## wurtzite AlN in P63mc, Ge atom occupying an Al lattice site neighboring interstitial N, charge +1, spin 1/2, about Cs symmetry, nucleus: Al with 4 N at 1.86 to 1.88 Å, 1.88 Å from the atom with the most spin
HSE06 results
remark: the isotropic part lacks core polarization
isotropic ²⁷Al hyperfine coupling a: -17.1 MHz
axial ²⁷Al hyperfine coupling b (A∥ = a + 2b): -0.42 MHz

## alpha-Al2O3 in R-3c, Mg on Al's site next to Zn on Al's site, charge -1, spin 1/2, about C1 symmetry, nucleus: Al with 6 O at 1.86 to 1.97 Å, 1.86 Å from the atom with the most spin
PBEsol on HSE06 geometries results
remark: HSE06, which gave the structure, may spread the hole too far; the isotropic part lacks core polarization
isotropic ²⁷Al hyperfine coupling a: -10.5 MHz
axial ²⁷Al hyperfine coupling b (A∥ = a + 2b): 0.55 MHz